Calculated properties

With SG4, we obtain for a (110) slab of CaZnAs (space group No. 12) (11.6 Å thick) an electron affinity (EA) of 2.88 eV.
Calculations on a (100) slab of BaSrSi (space group No. 62) (16.8 Å thick) with BLYP yield an electron affinity (EA) of 1.61 eV.
Calculations on a (001) slab of cesium borohydride (CsBH4) (space group No. 216) (10.8 Å thick) with r²SCAN+D3(BJ) yield an electron affinity (EA) of 0.71 eV.
Calculations on a (001) slab of mercury selenide (HgSe) (space group No. 59) (6.4 Å thick) with DFT-r2SCAN yield an electron affinity (EA) of 4.54 eV.